Calculations on tetragonal HfRhPtMg (space group I-4m2) with GGA-PBEsol (remark: without LO-TO splitting) yield a highest phonon wavenumber at q = 0 (without LO–TO splitting) of 310 cm^-1.
Calculations on triclinic ordered AuPTe0.5Se1.5 (space group P1) with HSE06+D3(BJ) yield an E_form of 0.05 eV/atom.